{"formula": "MoNb4Re", "sg": "P2/m, monoclinic", "xc": "PBEsol", "volume [A^3/atom]": 17}
{"formula": "CaFeO6Te", "sg": "P312, trigonal", "case": "neutral H interstitial defect (H_i), 27-atom cell, from the pure elements", "xc": "PBEsol", "remark": "doubtful", "formation enthalpy [eV]": 2.3}
{"formula": "Ca2O8SnTi2", "sg": "C2/m, monoclinic", "case": "(100) surface plane, 10.4 Å film", "xc": "HSE06", "average nearest-neighbor distance ⟨dNN⟩ [Å]": 1.997, "distance between the top and bottom atomic planes of the slab [Å]": 9.143, "min. internuclear distance [Å]": 1.904}
{"formula": "NiPd2", "sg": "Immm, orthorhombic", "case": "(001) surface plane, 12.2 Å film", "xc": "r2SCAN", "DOS near EF (about ±0.2 eV) [states/eV per atom]": 1.079, "degree of spin polarisation around EF [%]": -76.54, "highest spin magnetic moment among all atomic sites [μ_B]": 1.117}
{"formula": "Ti3TaN", "sg": "Pm-3m", "case": "neutral Ta vacancy, 40-atom cell", "xc": "WC", "DOS near EF (about ±0.4 eV) [states/eV per atom]": 0.766}
{"formula": "Rh8V", "sg": "I4/mmm, tetragonal", "case": "(100) surface plane, 8.0 Å film", "xc": "WC", "workfunction [eV]": 4.2}
{"formula": "AlY2Zn2", "sg": "P4/mbm, tetragonal", "xc": "PET-MAD-S 1.6 (machine-learned potential)", "volume [A^3/atom]": 22}
{"formula": "Zr5ScNbRh5", "sg": "P1", "case": "far pair", "xc": "MACE-MPA-0 (machine-learned potential)", "pairwise interaction energy ΔE_int (positive = repulsive) [eV]": -0.127}
{"formula": "MoSeTe", "sg": "P-3m1", "case": "neutral Te-on-Se antisite (site 1 of 2), 36-atom cell, from the pure elements", "xc": "rVV10", "formation enthalpy [eV]": 0.6}
{"formula": "CrF5 (chromium(V) fluoride)", "sg": "Pbcm, orthorhombic", "case": "substitutional Cl impurity at the F site (Cl_F) (site 3 of 4), 1 in 20", "xc": "r2SCAN", "cell spin magnetic moment [μ_B]": 4, "highest spin magnetic moment among all atomic sites [μ_B]": 1.011}
{"formula": "AgF4Mg", "sg": "P2_1/c, monoclinic", "case": "(001) surface plane, 10.8 Å film", "xc": "SevenNet-0 (machine-learned potential)", "surface energy per unit area [J/m2]": 0.4}
{"formula": "BiO2SeY", "sg": "Cmcm, orthorhombic", "xc": "LDA", "remark": "doubtful: it includes the strain energy of another functional's geometry", "mixing energy relative to Bi2O2Se and Y2O2Se in the I4/mmm structure [meV atom⁻¹]": 20.11}